| Formula | Symmetry | Theory | Frequency shift per unit pressure of the highest Gamma-point phonon [cm⁻¹ per GPa] | Gruneisen parameter of the highest-frequency Gamma-point phonon | Pressure coefficient of the highest-frequency Raman mode [cm⁻¹ per GPa] | min. mode Gruneisen parameter at Γ (wavenumbers over 50 cm⁻¹) | Hydrostatic bulk modulus [GPa] | Highest Γ-point phonon frequency without LO–TO splitting [cm-1] |
|---|---|---|---|---|---|---|---|---|
| Ba2LuNbO6 | Fm-3m | r2SCAN | 7.12 | 1.36 | 7.12 | -0.60 | 154 | 805 |
| ScAlF6 | R-3 | r2SCAN | -7.05 | -0.18 | -7.05 | -0.18 | 17 | 667 |
| Ce2N2S | P-3m1 | r2SCAN | 1.66 | 0.42 | 2.75 | 0.42 | 121 | 481 |
| AcNbO4 | I4_1/a | r2SCAN | 2.63 | 0.35 | 2.63 | -2.37 | 109 | 814 |
| Th3Sb4 | I-43d | r2SCAN | 3.01 | 1.70 | 2.83 | 0.88 | 81 | 144 |
| Ca2IrH6 | Fm-3m | r2SCAN | 3.60 | 0.12 | 3.60 | 0.01 | 59 | 1834 |
| RbAsO2 | I-4 | r2SCAN | 6.76 | 0.19 | 6.76 | 0.07 | 24 | 823 |
| YbMg4S5 | R-3m | r2SCAN | 5.30 | 1.05 | 5.30 | 0.97 | 76 | 386 |
| CaPbO3 | Cmcm | r2SCAN | 6.87 | 1.39 | 6.87 | 0.60 | 122 | 603 |